Simulation summary

crystal  space group  system  method  remark  result
cubic Co7Pt  Fm-3m, no. 225  (110) slab  r2SCAN  -  specific surface energy 2.39 J/m^2
rhombohedral Al3Na  R-3m, no. 166  -  r2SCAN  -  computed E_gap 0.00 eV
Li3Pd2Be13  P-6m2  (11-20) surface  r2SCAN  -  specific surface energy 1.79 J/m^2
orthorhombic B4MgNb  Immm, no. 71  -  r2SCAN  -  bulk modulus 226 GPa
orthorhombic Fe2Ni  Immm, no. 71  -  r2SCAN  -  largest atomic magnetic moment 2.97 μ_B; volume magnetization μ_0M 2.19 T; absolute DOS spin polarization at E_F 52 %; ferromagnetic stabilization energy relative to the lowest competing magnetic order 76 meV per magnetic atom
Zr3V5Si  C2/m  -  r2SCAN  the magnetic order is undecided  net magnetic moment μ 0.12 μB per atom
hexagonal ordered Ga0.5Al0.5Te  P63mc, no. 186  carriers: electrons  PBEsol, with HSE06's band energies  -  acoustic phonon contribution to electron resistivity (to the nearest 5%) 25 %; n-type density-of-states effective mass from HSE06 bands 0.77 mₑ; valley factor (electrons) 3.3
orthorhombic CoP2Ru  Pmn21, no. 31  -  r2SCAN  -  E_form -0.56 eV/atom
tetragonal CuSiTa  P4/nmm, no. 129  (110) slab  r2SCAN  -  specific surface energy 2.01 J/m^2
Mo2Zn3Ga  P63/mmc  (10-10) surface  r2SCAN  -  specific surface energy 1.82 J/m^2
monoclinic Ba8Fe7GaO28Si4  P2, no. 3  -  r2SCAN+U  -  ρ_calc 4.63 g/cc; E_compound − E_competing phases 30 meV per atom
rhombohedral AgI2Na  R-3m, no. 166  element: Ag  r2SCAN+rVV10, harmonic  -  RMS displacement of Ag along one axis at 298 K (r2SCAN) 0.193 angstrom
orthorhombic MgO6Pt3  Cmmm, no. 65  temperature: 300  Boltzmann equation in PET-MAD, on a structure that the potential relaxed and DFT didn't  -  orientationally averaged κ_ph at T = 300 K from the BTE with MLIP force constants 27.47 W/(m·K); lattice thermal conductivity along the most conductive direction at 300 K from the Boltzmann transport equation with a machine-learned potential 36.53 W/(m·K); lattice thermal conductivity along the least conductive direction at 300 K (BTE, machine-learned potential) 17.54 W/(m·K); κ_L,max/κ_L,min at 300 K (MLIP, BTE) 2.08; κ_L,avg (300 K, isotopically pure, BTE, MLIP) 27.77 W/(m·K); avg. phonon linewidth/frequency (300 K, BTE, ML potential) 1.32 %
Li6Pr3Bi3Te4O24  I4132  -  r2SCAN  -  shear modulus G 57 GPa; elastic modulus (E) 148 GPa
hexagonal N2WZn  P63/mmc, no. 194  -  Boltzmann equation in r2SCAN  -  fractional contribution of intermode tunnelling to κ_ph at T = 300 K from the phonon Boltzmann equation in r2SCAN 1.02 %; lattice thermal conductivity anisotropy ratio κ_max/κ_min at 300 K (BTE, r2SCAN) 3.22; 300 K lattice thermal conductivity (LTC) in the lowest-κ direction from r2SCAN Boltzmann transport calculations 6.91 W/(m·K); mean relative phonon linewidth at 300 K (BTE, r2SCAN) 1.24 %; κ_l,avg (300 K, phonon BTE, r2SCAN) 17.16 W/(m·K)
monoclinic AsBa2O6Sb  Cc, no. 9  -  HSE06  -  volume 20.0 Å^3/atom
triclinic Ge2Na5Se5  P-1, no. 2  -  r2SCAN+rVV10  -  net magnetic moment μ 0.00 μB per atom
ZrSi2O6  C2/c  -  r2SCAN  -  computed E_gap 5.57 eV
trigonal N2ScTi2  P-3m1, no. 164  -  r2SCAN+D4  -  net magnetic moment μ 0.00 μB per atom
monoclinic F7HoSn  P21, no. 4  -  r2SCAN0  -  total (electronic + ionic) dielectric constant 5.9
cubic C2N4Si  Pn-3m, no. 224  -  rev-vdW-DF2  -  net magnetic moment μ 0.00 μB per atom
orthorhombic Pb2Se5  P21212, no. 18  (401) slab  r2SCAN+rVV10  -  specific surface energy 0.39 J/m^2
orthorhombic Mn3O6Sc  Ibca, no. 73  -  r2SCAN  -  volume 10.8 Å^3/atom
tetragonal Br3Cl9Cs4Sn2  P4mm, no. 99  -  r2SCAN  -  ρ_calc 3.68 g/cc; E_compound − E_competing phases 3 meV per atom; E_coh 3.09 eV/atom
calcite-type AlBO3  -  gap: G0W0  the Bethe-Salpeter equation (on r2SCAN's bands)  -  S_1 exciton binding energy (BSE) 1.403 eV; first bright exciton energy above S_1 656 meV; energy of the first non-dark singlet exciton relative to the lowest singlet 616 meV; total oscillator strength of the lowest bright exciton 3.55 per nm³; oscillator strength f of the lowest-energy bright exciton, maximized over light polarization 5.3 per nm³; ΔE_ST 235.4 meV
tetragonal Ru2Te2TiZr  P-4m2, no. 115  -  r2SCAN with the gap of HSE06, with independent particles  -  k (film, λ = 365 nm) 2.87; refractive index n of the film at 365 nm 4.36
monoclinic GeIrSe  P21/c, no. 14  -  r2SCAN+rVV10  -  ρ_calc 10.67 g/cc; E_compound − E_competing phases 65 meV per atom; E_coh 5.23 eV/atom
monoclinic Ba5Nb5O14  P2/m, no. 10  -  r2SCAN, with independent particles  -  k (film, λ = 248 nm) 0.66; refractive index n of the film at 248 nm 2.62
monoclinic Al2O7Pd2  C2/m, no. 12  -  r2SCAN  -  volume 12.2 Å^3/atom
tetragonal Ni2SnTi2  P42/mnm, no. 136  -  r2SCAN  -  bulk modulus 158 GPa
antifluorite AsRh2  -  (110) slab  r2SCAN  -  work function φ 4.73 eV
cubic AgLa3  Pm-3m, no. 221  -  r2SCAN+rVV10  -  volume 30.5 Å^3/atom